Calculated properties

Within GGA-PBEsol, C2GeV4Zn [P-6m2, No. 187] is found to have a lowest zone-center optical phonon frequency (negative if imaginary) of 100.8 cm-1. CrMo2N4W [P-6m2, No. 187] was studied in GGA-PBEsol, where its lowest zone-center optical phonon frequency (negative if imaginary) equals 113.1 cm-1. Within GGA-PBEsol, HfPd2Pt [Cmcm, No. 63] is found to have a lowest zone-center optical phonon frequency (negative if imaginary) of 90.06 cm-1. Within GGA-PBEsol, YCu2As2 [P-3m1] is found to have a lowest zone-center optical phonon frequency (negative if imaginary) of 66.93 cm-1. Within GGA-PBEsol, LaSi3Ta [P6_3/mmc, No. 194] is found to have a lowest zone-center optical phonon frequency (negative if imaginary) of 92.31 cm-1. Within PET-MAD-S 1.6 (machine-learned potential), AsHfRh [P-62m, No. 189] is found to have a lowest zone-center optical phonon frequency (negative if imaginary) of 68.22 cm-1. AlBaSi2Zn [I-4m2, No. 119] was studied in GGA-PBEsol, where its lowest zone-center optical phonon frequency (negative if imaginary) equals 102.2 cm-1. Within PET-MAD-S 1.6 (machine-learned potential), NaMg2AlSe4 [I-42m] is found to have a lowest zone-center optical phonon frequency (negative if imaginary) of 70.81 cm-1.